DFT results

Compound & Space group & Case & Method & Result \\
\hline
TaP & I41md & - & optB88-vdW & computed energy of the lowest unoccupied state relative to the highest occupied state 0.000 eV \\
Na2MnGeO4 & Pc & Fe substituting for Mn, 1 in 4 & DD-r2SCANH & computed energy of the lowest unoccupied state relative to the highest occupied state 3.114 eV; net μ_spin per cell 19 μ_B; largest atomic spin magnetic moment 4.299 μ_B \\